At the r2SCAN level, a (112̄0)-oriented GaBN₂ surface (P3m1) (d_slab = 7.2 Å) shows an E_vac − E_VBM of 5.40 eV. According to WC, a Te_S center (next to 1 Mo and 2 Nb) in a sheet of NbMoS₂Se₂ (1 out of 12) has a near-Fermi-level density of states (DOS, window half-width ≈ 0.4 eV) of 0.522 states/eV per atom. At the PBEsol level, N substituting for C (5-fold site) in Mg2C3 (C2/m) (1 in 36) (remark: doubtful: the cell isn't fully relaxed) shows a ΔE_sub of -0.48 eV. At the PBEsol level, a (010)-oriented BaCF surface (C2/m) (d_slab = 8.7 Å) (remark: doubtful: the cell isn't fully relaxed) shows a γ_surf of 0.52 J/m^2. According to HSE12, Al₄C₂SSe (I4̄) has a computed largest eigenvalue gap in the neighborhood of the Fermi level of 2.573 eV and a computed energy gap between occupied and unoccupied states of 2.573 eV. According to r2SCAN, a Rh_In center in cubic In₂Ge₂O₇ (1 out of 8) has an a of 9.720 Å, an average distance from the impurity site to the 2 nearest atoms of 2.025 Å and a relative change in volume per atom of -0.544 %. At the PBEsol level, AgCu₂Al₂In₂ (Amm2) shows a volume per atom of 17.0 Å³ per atom. According to rigid-ion Morse (force field), Li8SnGeO8 (Amm2) has a ΔH_mix relative to Li₄GeO₄ (Cmcm) and Li₄SnO₄ (Cmcm) of 5.518 meV/atom.